Calculations on the reaction O(surface) + 2 HCl(g) → 2 Cl(surface) + H2O(g) on initially clean anatase TiO2(101) after substitution of 2.6 O atoms per nm², each by 2 Cl (1.16 nm² cell) with RPBE//r2SCAN+rVV10 (remark: not checked against measurements) yield a mean reaction energy (from zero up to this coverage) of -0.34 eV and a mean reaction energy (from 1.7 per nm² up to this coverage) of -0.31 eV.
Calculations on the reaction N(surface) + 3/2 F2(g) → 3 F(surface) + 1/2 N2(g) on reconstructed, initially clean β-Si3N4(0001) slab with 3 F substituted for each of 4.0 N atoms per nm² (1.50 nm² cell) with rev-vdW-DF2//r2SCAN+rVV10 (remark: not checked against measurements; a rebuilt layer, which a real surface needn't reach; its edge-sharing tetrahedra may be unusually reactive) yield a mean reaction energy (from zero up to this coverage) of -13.36 eV.
Calculations on the reaction OH(surface) + 1/2 Br2(g) → Br(surface) + 1/2 O2(g) + 1/2 H2(g) on hydroxylated m-HfO2(001) (7.6 bridging OH nm⁻²) after exchange of 0.9 OH nm⁻² for Br (1.05 nm² cell) with RPBE//r2SCAN+rVV10 (remark: not checked against measurements) yield a mean reaction energy (from zero up to this coverage) of 1.65 eV.
Calculations on the reaction OH(surface) + HCl(g) → Cl(surface) + H2O(g) on hydroxylated β-Ga2O3(010), with 5.8 terminal OH and 5.8 bridging OH per nm², after replacing 2.9 OH per nm² by Cl (1.37 nm² cell) with rev-vdW-DF2//r2SCAN+rVV10 (remark: not checked against measurements) yield a mean reaction energy (from zero up to this coverage) of -0.54 eV and a mean reaction energy (from 0.7 per nm² up to this coverage) of -0.54 eV.
With RPBE//r2SCAN+rVV10, we obtain for the reaction Cl(g) → Cl(surface) on Cl adsorbed on clean Mo(110), coverage 1.2 nm⁻² (0.84 nm² cell) (remark: r2SCAN+rVV10 missed its lab check) a mean reaction energy (from zero up to this coverage) of -3.84 eV.
With rev-vdW-DF2//r2SCAN+rVV10, we obtain for the reaction H2S(g) → S(surface) + H2(g) on initially bare NiAl(110), after adsorbing 8.7 S per nm² (0.92 nm² cell) (remark: r2SCAN+rVV10 missed its lab check; a rebuilt layer, which a real surface needn't reach) a mean reaction energy (from zero up to this coverage) of -1.34 eV.
With rev-vdW-DF2//r2SCAN+rVV10, we obtain for the reaction NH3(g) → N(surface) + 3/2 H2(g) on N adsorbed on clean Cu(111), coverage 1.5 nm⁻² (0.66 nm² cell) (remark: r2SCAN+rVV10 missed its lab check) a mean reaction energy (from zero up to this coverage) of 2.26 eV.
Calculations on the reaction Cl(g) → Cl(surface) on initially bare AlN(10-10), after adsorbing 2.2 Cl per nm² (0.93 nm² cell) with r2SCAN+rVV10 (remark: not checked against measurements) yield a mean reaction energy (from zero up to this coverage) of -3.18 eV.